Compound & Symmetry & System & Method & Remark & Result \\
\hline
cubic perovskite cesium magnesium chloride & - & - & r2SCAN+rVV10 & - & net magnetic moment 0.0 μB/atom \\
BaOs₄Sb₁₂ & Im3̄, No. 204 & - & PBEsol, quasi-harmonic to first order & - & mean linear thermal expansion from 300 to 1000 K by PBEsol 8.3 10⁻⁶/K; mean linear thermal expansion at 300 K by PBEsol 8.0 10⁻⁶/K; mean Grüneisen parameter at 300 K by PBEsol 1.51; thermal pressure coefficient at 300 K by PBEsol 2.55 MPa/K \\
CaMgAg₅ & I4̄m2, No. 119 & - & phonons alone in PBEsol, at 300 K & - & mean free path of electrons at 300 K 20.4 nm \\
RaPt & P6₃/mmc, No. 194 & - & isotropic Eliashberg theory in PBEsol & - & superconducting temperature by isotropic Eliashberg theory 0.0 K \\
Pt₃PbBi₂ & R3̄m, No. 166 & - & r2SCAN+rVV10 & - & formation energy 0.0 eV/atom \\
ScAuGe & P63mc & wavelength: 633, thickness: 10 & PBEsol, for the best-conducting or the mean polarisation & above a zero of ε1 at 0.27 eV that is too damped to count & energy of the lowest plasmon for the best-conducting or the mean polarisation 14.00 eV \\
GaHf2SbTe2 & P-4m2 & - & DFT-PBEsol & - & resistivity at 300 K of a square wire 8 nm wide 88.3 μΩ cm \\
CuNbCl₆ & R3, No. 146 & - & r2SCAN with spin-orbit coupling & - & Rashba coefficient of the conduction edge in r2SCAN 0.09 eV Å; share of the conduction edge's spins on one axis in r2SCAN 94 %; overall share of the conduction edge's spins on one axis in r2SCAN 70 %; valley splitting of the valence edge in r2SCAN 0.000 meV \\
La2SbCl2 & P-3m1 & - & r2SCAN+rVV10, from the Fermi surface & - & mean plasma frequency 2.72 eV \\
1T-PdSe2 & P-3m1 & - & PBEsol with the coupling to phonons & - & Sommerfeld coefficient γ 4.39 mJ/(mol K²) \\
KHgSbSe₃ & P2₁3, No. 198 & - & DFT-r2SCAN & - & density 4.38 g/cm³; energy above competing phases 14 meV/atom; cohesive energy 2.53 eV/atom \\
zinc chloride & I4̄2d, No. 122 & - & DFT-r2SCAN & - & net magnetic moment 0.0 μB/atom \\